Computed values

| formula | symmetry | system | theory | result |
|---|---|---|---|---|
| ordered Ba<sub>0.25</sub>Sr<sub>0.75</sub>NiSi | I4mm, #107 | ε<sub>biax</sub> = +2.25% in the (100) plane | PBEsol | density of states within about 0.4 eV of the Fermi level 0.699 states/eV per atom; mean in-plane stress, positive in tension 1.261 GPa |
| Sr<sub>2</sub>LaAl<sub>9</sub> | R-3m, #166 | - | SCAN | density of states within about 0.4 eV of the Fermi level 0.438 states/eV per atom |